DFT results

Crystal; Space group; System; Functional; Remark; Result; expt.
In2GaAlO6; No. 8; +0.8% uniaxial deformation along [010]; DFT-PBE; -; "lattice constant a 12.57 Å; lattice constant b 3.264 Å; lattice constant c 6.030 Å; density 5.729 g/cm³; mean distance to the nearest neighbour 1.931 Å; shortest distance from O to its first shell of neighbours 1.803 Å"; -
AuPS4; I-4; -; DFT (r2SCAN); -; "elastic constant C44 21.42 GPa; Poisson's ratio (Hill average) 0.287; longitudinal speed of sound in a polycrystal 3.195 km/s; transverse speed of sound in a polycrystal 1.746 km/s; elastic Debye temperature 204.0 K"; -
mercury(II) sulfide (HgS); No. 186; starting from P63mc structure 1; PET-OMat-S (machine-learned potential); -; energy of formation -0.12 eV/atom; HgS (α (cinnabar), P3121): formation enthalpy -58.2 kJ/mol (298 K)
Na2NiCoAs2; No. 115; (110) biaxial strain, ε_∥ = -2.25%, ε_⊥ = 0; DFT-PBE; -; net moment 0.27 μB/atom; -
CaPbTe2; No. 123; (001) in-plane biaxial strain of +0.8%; DFT (LDA); doubtful; hole mass (harmonic mean over directions) 0.109 m_e; -
Li3Ga; No. 225; -; DFT-PBE; doubtful; mean Fermi velocity 8.210 10⁵ m/s; -
lead zirconate titanate 50/50 (Pb2ZrTiO6); No. 160; -1% uniaxial deformation along [0001]; DFT-PBEsol; -; mean electron mass 1.18 m_e; -
PbSnZr2O6; No. 123; -; SevenNet-l3i5 (machine-learned potential); -; elastic constant C44 49.37 GPa; -
MgCdSn2O6; No. 146; (0001) in-plane biaxial strain of +1%; MACE-MPA-0 (machine-learned potential); -; "energy relative to the unstrained cell 2.436 meV/atom; mean in-plane stress, positive in tension 3.094 GPa"; -
zincblende magnesium selenide; -; -; DFT-PBEsol; without LO-TO splitting; top optical phonon 271 cm-1; -
Ba2InNiO5; Fmmm; -; PBE+U; -; "lattice constant a 7.947 Å; lattice constant b 7.997 Å; lattice constant c 18.14 Å"; -
AlB7Sb8; No. 187; -; PBE+D3(BJ); -; volume 22.7 Å³/atom; -